Computed values

[ωB97X-D3(BJ)] vapor-phase conversion of TaH2F3 and AlH3 into TaH3F2 and AlH2F by exchange of ligands: ΔS_rxn at 298 K and 1 bar = 14.7 J/(mol K), zero-point vibrational energy contribution to the heat of reaction = 2.9 kJ/mol
[HSE06 on r2SCAN geometries] amorphous oxide with a metal composition of In:Ga:Zn = 2:1:1, O atom (bonded to 1 In and 2 Ga; 3.71 Å from the defect) at an O vacancy holding two H (charge 0; as two H on metals; the missing O was bonded to 1 In, 2 Ga and 1 Zn; nearest metals Ga at 1.7 Å, Zn at 1.8 Å, In at 2.2 Å, Ga at 3.1 Å and In at 3.7 Å) (remark: such values missed their lab check; a learned potential made the glass): ¹⁷O NMR quadrupolar coupling parameter C_Q = -4.63 MHz
[PBEsol on r2SCAN geometries] extra Be atom in organosilicate glass (SiCOH), CH2 bridge fraction 25%, 0 charge state, average over supercells (remark: not checked against measurements; the glass is a bond-switching model; charge or spin leaves the guest in some cells; a lower path may be missing): activation barrier for moving 10 Å from the ground-state site = 2.74 eV
[HSE06 on r2SCAN geometries] P63mc phase of AlN incorporating 3.0×10²¹ C atoms per cm³ in place of 6.25% of its Al atoms, neutral dopants repeated periodically, r2SCAN lattice constants of the undoped host, site symmetry m (Cs), SOC neglected (remark: not checked against measurements): computed mean height above the valence band edge of the minority-spin impurity band in the forbidden gap = 0.67 eV, computed lowest energy of the in-gap impurity band in the minority-spin channel with respect to the valence band edge = 0.40 eV, computed energy above Ev of the top of the minority-spin impurity band in the band gap = 0.81 eV, electron filling of the in-gap impurity band (minority spin) = 100 %, C contribution to the minority-spin impurity band in the band gap = 2 %, contribution from the neighbours of C to the impurity band in the band gap (minority spin) = 69 %
[HSE06] ceria (cerium dioxide) (Fm-3m), cerium-site copper (remark: less sure for a partly filled d or f shell; r2SCAN misplaces the host's 4f levels; the host's gap may be too narrow; this method missed its lab check): double donor level (+2/+1) above Ev = 1.49 eV, double donor level (+2/+1) below Ec = 2.14 eV, transition level (+1/-1) above Ev = 1.60 eV, transition level (+1/-1) below Ec = 2.02 eV
[r2SCAN] amorphous ternary oxide containing gallium and zinc in a mole ratio of 1 to 1, Ga atom (bonded to 5 O; 3.95 Å from the defect) at interstitial H (charge -1; as a hydroxyl; nearest metals Zn at 2.4 Å, Ga at 2.5 Å, Ga at 2.6 Å, Zn at 2.7 Å and Ga at 3.0 Å) (remark: not checked against measurements; a learned potential made the glass; metals trap two of the electrons; includes a lasting rearrangement of the glass; without the cell's charged background, about 0.2 eV higher per unit of positive charge; with the core hole its sign may differ): Ga 1s binding energy shift in the initial-state approximation, relative to the Ga mean in the pristine film = 0.06 eV, initial-state gallium 1s core-electron binding energy minus that of the same atom without the defect = 0.00 eV
[PBEsol] α-cristobalite SiO2(101) with a single-silanol density of 4.9 nm⁻², band of the O-H stretch of weakly hydrogen-bonded OH bonded to Si (2 modes per cell) at the reacting site before the step B-O-H* + HfCl4 → B-O-HfCl3* + HCl (earlier: BCl3 binds at O-H and loses Cl as HCl, then H2O replaces the grafted group's Cl with OH, releasing HCl (twice)), 1.6 nm² surface cell (remark: not checked against measurements): surface-normal component of the infrared intensity per cell = 2.0 km/mol
[HSE06] 2H-AlN, Hf substituting for Al (Hf_Al), charge 0, spin 1/2, about Cs symmetry, nucleus: Al with 4 N at 1.87 to 1.90 Å, 5.33 Å from the atom with the most spin, mean of 2 alike: ²⁷Al CQ = 2.24 MHz, asymmetry parameter η = 0.61, ∫(ρ↑ − ρ↓) dV over the atom's Voronoi cell = 0.008 electrons, s-projected spin magnetization within the atom's PAW sphere = 0.003 electrons, l = 1 component of the spin population in the atom's PAW sphere = 0.002 electrons, d-orbital spin population in the atom's PAW sphere = 0.001 electrons
[optB88-vdW//rev-vdW-DF2] reaction Mo(C6H6)2(g) + 13 NH3(g) → MoN(s) + 12 HCN(g) + 39/2 H2(g) (remark: this method missed its lab check, putting depositions too far uphill): electronic energy of reaction = 22.66 eV, Gibbs reaction energy at 200 °C, all gases at 1 bar each = 6.90 eV, Gibbs reaction energy at 300 °C, all gases at 1 bar each = 4.55 eV, Gibbs reaction energy at 400 °C, all gases at 1 bar each = 2.15 eV
[HSE06] tetragonal SrTiO3 (I4/mcm), Ni on Ti's site, charge -1, spin 1/2, about C1 symmetry, nucleus: Ni with 6 O at 1.90 to 2.06 Å, part of the defect and with the most spin (remark: transition-metal guests' couplings missed their lab check; much of the isotropic part may be the PAW potential's error; some of the distortion may be the host's own; the orbital term is left out, and may be large): ⁶¹Ni A-tensor principal value (smallest in magnitude) = -93.8 MHz, ⁶¹Ni principal hyperfine coupling constant of intermediate magnitude = 117 MHz, ⁶¹Ni principal hyperfine coupling constant (largest in magnitude) = 128 MHz, core spin-polarization part of the ⁶¹Ni Fermi contact interaction = 94.4 MHz
[HSE06 (relaxed in HSE06)] F dopant at the O site of amorphous In-Ga-O with cation ratio In:Ga = 1:5, site: O, original bonds: O–Ga 1.87 Å, O–Ga 1.94 Å, O–In 2.16 Å (remark: a learned potential made the glass; not checked against measurements; one site in one model): Fermi level, counted upwards from the conduction band minimum, at which the ion takes two electrons and parts into a neutral O vacancy and a distant ion (charge +1) = 0.33 eV
[r2SCAN] polar orthorhombic (Pca21) HfO2 with Sc on 6.25% of the cation sites and V on 6.25% of the cation sites, stress-free, one quasi-random Hf28Sc2V2O64 cell, single domain, axis 1 the long one and 3 along the polarization as counted from fluorite (remark: not checked against measurements; uncertain, as one strain is very soft): piezoelectric strain coefficient d33 = -2.7 pm/V, piezoelectric strain coefficient d31 = -11.0 pm/V, piezoelectric strain coefficient d32 = -2.0 pm/V, piezoelectric strain coefficient d15 = -11.5 pm/V, piezoelectric strain coefficient d24 = 5.1 pm/V